Computed values

[PBE+D3(BJ)] Bi2Te3, sheet, two layers, parallel, Te over Te: E_vac − E_VBM = 5.1 eV